Calculated properties

mercuric sulfide (HgS) (P6_3mc), under uniaxial strain of +2% in the [11-20] direction, other dimensions fixed by DFT-PBEsol → mean distance to the nearest neighbour 2.564 Å, shortest distance from Hg to its first shell of neighbours 2.563 Å, longest distance from Hg to its first shell of neighbours 2.570 Å
Ba3HfSn2O9 (Pmmm), on the lattice of Ba3HfTi2O9 by DFT-PBE → mean distance to the nearest neighbour 2.208 Å, mean distance from the Sn site to its 5 nearest neighbours 2.042 Å
Na2H2AsCl (Pm), on the lattice of Na2H2PCl by DFT-PBE → mean distance to the nearest neighbour 2.161 Å, mean distance from the As site to its first shell of neighbours 1.565 Å
S2 Se4 Zr3 (P-3m1), constrained to the Sn3S2Se4 lattice by r2SCAN+D3(BJ) → mean distance to the nearest neighbour 2.654 Å, mean distance from the Zr site to its 6 nearest neighbours 2.654 Å
CuHfF6 (P-1), +4.5% shear strain between [100] and [010] by DFT-PBEsol → mean distance to the nearest neighbour 1.970 Å, shortest distance from F to its first shell of neighbours 1.934 Å, longest distance from F to its first shell of neighbours 2.079 Å
Ge1 O8 Si3 (C2/m), constrained to the SnSi3O8 lattice by DFT-PBE → mean distance to the nearest neighbour 1.831 Å, mean distance from the Ge site to its 6 nearest neighbours 1.942 Å
H1 Sb1 Sr2 (P4/mmm), constrained to the Sr2SbF lattice by DFT-PBEsol → mean distance to the nearest neighbour 2.765 Å, mean distance from the H site to its 4 nearest neighbours 2.564 Å
O4 Ti1 W1 (Cmmm), constrained to the NbWO4 lattice by DFT-PBE → mean distance to the nearest neighbour 2.032 Å, mean distance from the Ti site to its 6 nearest neighbours 2.052 Å
Hf1 S4 V1, 2D form, isotropic in-plane strain of +2% by DFT-PBEsol → mean distance to the nearest neighbour 2.420 Å, height between the outermost atoms 2.906 Å, shortest distance from S to its first shell of neighbours 2.399 Å, longest distance from S to its first shell of neighbours 2.525 Å
C2 Nb1 Ta1 (Pmm2), constrained to the TaNbN2 lattice by DFT-PBEsol → mean distance to the nearest neighbour 2.214 Å, mean distance from the C site to its 6 nearest neighbours 2.217 Å
rhombohedral neodymium oxide fluoride (R-3m), (0001) plane strained biaxially by -4.5%, remaining dimensions unchanged by DFT-PBEsol → mean distance to the nearest neighbour 2.303 Å, shortest distance from O to its first shell of neighbours 2.251 Å, longest distance from O to its first shell of neighbours 2.318 Å
Eu1 Ga1 O3 (C2/m), under uniaxial strain of +1.6% in the [100] direction, other dimensions fixed by DFT-PBEsol → mean distance to the nearest neighbour 1.986 Å, shortest distance from Eu to its first shell of neighbours 2.336 Å, longest distance from Eu to its first shell of neighbours 2.427 Å